First-principles data

According to r²SCAN, the recoil ejection of Si from the surface of silicon (100)-(2×1) whose dimers each carry one OH and one hydrogen, with all OH on one side of the row (kick along the outward normal to Si, 4 Si-Si bonds to the surface, 3.26 Å below the highest atom, 1.18 nm² cell at 0 K) has a mean silicon-silicon bond length to the surface before the kick of 2.36 Å.